Calculated properties

dimerized Si(100)-(2×1) surface saturated with one H atom per dimer atom, reaction Si-H* + Mo(C6H6)2 → Si-Mo(C6H6)(C6H6·H)*, supercell area 1.18 nm², p_gas = 10 Pa; transition-state theory on rev-vdW-DF2//r2SCAN+rVV10 (remark: this method missed its lab check on sticking probabilities; a lower path may exist; with estimated vibrations); log10[k(250 °C)/s⁻¹] for the adsorbed precursor state reacting: -6.3
methylated amorphous SiO2 with 2.8 Si-CH3/nm² and 1.4 OH/nm² (model of SiOCH), reaction O-H* + Ru(acac)2(CO)2 → O-Ru(acac)(CO)2* + Hacac (Ru(acac)2(CO)2 = bis(acetylacetonato)dicarbonylruthenium), supercell area 1.45 nm², p_gas = 10 Pa; transition-state theory on optB88-vdW//r2SCAN+rVV10 (remark: r2SCAN+rVV10 missed its lab check on sticking probabilities; one patch of a glass that a learned potential made; the slab may have a lower form); log10[k(250 °C)/s⁻¹] for the adsorbed precursor state reacting: 1.1
bare Cu(111) slab, reaction RuCpEt(CO)2 → C9H9O2Ru* + H* (by C-H scission; RuCpEt(CO)2 = dicarbonyl(cyclopentadienyl)(ethyl)ruthenium), supercell area 0.88 nm², p_gas = 10 Pa; transition-state theory on rev-vdW-DF2//r2SCAN+rVV10 (remark: this method missed its lab check on sticking probabilities; a lower path may exist; with estimated vibrations); log10[k(250 °C)/s⁻¹] for the adsorbed precursor state reacting: -1.9
bare W(110) slab, reaction ethanedithiol → C2H5S2* + H* (by S-H scission; ethanedithiol = 1,2-ethanedithiol), supercell area 1.13 nm², p_gas = 10 Pa; transition-state theory on rev-vdW-DF2//r2SCAN+rVV10 (remark: this method missed its lab check on sticking probabilities; with estimated vibrations); log10[k(250 °C)/s⁻¹] for the adsorbed precursor state reacting: 11.0
TiN(100) (clean surface), reaction MoCl5 → MoCl5* (between the inhibitors) at a full inhibitor layer of methanethiol (bound by MeSH → CH3S* + ½ H2; 6.2 per nm²), less one molecule per cell,, supercell area 1.78 nm², p_gas = 10 Pa; transition-state theory on optB88-vdW//r2SCAN+rVV10 (remark: not checked against measurements; from a constrained structure, not a true saddle; its electronic state is in doubt; the adsorbed precursor is ionized, so this holds only at about one per cell; the top may be a constrained point on the way into the layer; with estimated vibrations); log10[k(400 °C)/s⁻¹] for the adsorbed precursor state reacting: 11.1
bare Ru(0001) slab, reaction HfCp(NMe2)3 → Hf(C5H5)(NMe2)2* + NMe2* (HfCp(NMe2)3 = (cyclopentadienyl)tris(dimethylamido)hafnium) at a full inhibitor layer of aniline (bound by aniline → C6H6N* + ½ H2; 1.9 per nm²), supercell area 1.57 nm², p_gas = 10 Pa; transition-state theory on rev-vdW-DF2//r2SCAN+rVV10 (remark: not checked against measurements; an unconfirmed saddle; with estimated vibrations); log10[k(250 °C)/s⁻¹] for the adsorbed precursor state reacting: -12.9
a-Si3N4 with 4.3 NH2/nm² and 4.3 NH/nm², reaction N-H* + Hf(MeCp)2Me(OMe) → N-Hf(MeCp)2Me* + MeOH (Hf(MeCp)2Me(OMe) = methoxo(methyl)bis(methylcyclopentadienyl)hafnium) at a full inhibitor layer of acetylacetone (enol) (bound by Hacac + NH2* → C5H7O2* + NH3; 3.4 per nm²), less one molecule per cell,, supercell area 1.16 nm², p_gas = 10 Pa; transition-state theory on HSE06-D3(BJ)//r2SCAN+rVV10 (remark: not checked against measurements; a higher saddle may lie on the way; a spectator ligand has slipped on or left its metal; its edge-sharing tetrahedra may be unusually reactive; one patch of a glass that a learned potential made; the slab has a lower form; with estimated vibrations); log10[k(250 °C)/s⁻¹] for the adsorbed precursor state reacting: -23.8
amorphous HfO2 with 6.7 OH per nm², reaction [C4H9S]* + HfI4 → I* + [C4H9S]HfI3 at a full inhibitor layer of butanethiol (bound by BuSH + OH* → C4H9S* + H2O; 3.3 per nm²), less one molecule per cell,, 1.19 nm² cell, gas at 10 Pa; transition-state theory on HSE06-D3(BJ)//r2SCAN+rVV10 (remark: not checked against measurements; from a constrained structure, not a true saddle; one patch of a glass that a learned potential made; with estimated vibrations); log10[k(250 °C)/s⁻¹] for the adsorbed precursor state reacting: 11.8
bare Mo(110) slab, reaction OctPO3H2 → C8H18O3P* + H* (by C-H scission; OctPO3H2 = octylphosphonic acid), supercell area 1.54 nm², p_gas = 10 Pa; transition-state theory on optB88-vdW//r2SCAN+rVV10 (remark: r2SCAN+rVV10 missed its lab check on sticking probabilities; crowded by its periodic images; with estimated vibrations); log10[k(250 °C)/s⁻¹] for the adsorbed precursor state reacting: 6.1
a-Al2O3 slab with 7.2 surface OH per nm², reaction [C5H7O2]* + Mo(NMe2)4 → NMe2* + [C5H7O2]Mo(NMe2)3* (Mo(NMe2)4 = tetrakis(dimethylamido)molybdenum) at a full inhibitor layer of acetylacetone (enol) (bound by Hacac + OH* → C5H7O2* + H2O; 3.6 per nm²), supercell area 1.11 nm², p_gas = 10 Pa; transition-state theory on optB88-vdW//r2SCAN+rVV10 (remark: not checked against measurements; a higher saddle may lie on the way; from a constrained structure, not a true saddle; one patch of a glass that a learned potential made; the slab has a lower form; with estimated vibrations); log10[k(250 °C)/s⁻¹] for the adsorbed precursor state reacting: -9.8
w-CoO(0001) with a bridging OH density of 5.7 × 10¹⁴ cm⁻² (Co native oxide model), reaction OH* + H2 → H* + H2O, supercell area 1.40 nm², p_gas = 10 Pa; transition-state theory on rev-vdW-DF2//r2SCAN+rVV10 (remark: r2SCAN+rVV10 missed its lab check on barriers; this method nearly closes the oxide's gap; with estimated vibrations); log10[k(250 °C)/s⁻¹] for the adsorbed precursor state reacting: 8.5